Simulation summary

one-shot HSE06 on r2SCAN+rVV10 orbitals and geometries predicts that a freestanding (100)-oriented monoclinic ZrO2 (P21/c) thin film with a thickness of 6 cation layers (after adsorption of 2 H2O per 28 Å² on each of the two surfaces) (remark: the same calculation in r2SCAN+rVV10 missed its lab check) has a surface energy per unit area (mean of both faces, relative to the crystal and free H2O at 0 K) of -0.02 J m-2 and an adsorption energy per H2O relative to the bare film (negative if favorable) of -1.420 eV.
HSE06 on r2SCAN+rVV10 geometries gives a t-HfO2 (001) slab in vacuum (P42/nmc, 6 cation layers) (-1.5% biaxially strained bare slab, indexed to a 3.6 × 3.6 × 5.2 Å cell) (remark: not checked against measurements) a surface energy per unit area (mean of both faces, relative to the equally strained crystal) of 1.29 J m-2, a formation energy from unstrained monoclinic (P21/c) bulk of 517.1 meV per cation, an excess energy of the equally strained parent bulk over the zero-strain bulk monoclinic polymorph (P21/c) of 184.8 meV per cation and a magnitude of the vacuum-level offset between the two faces of 0.00 eV.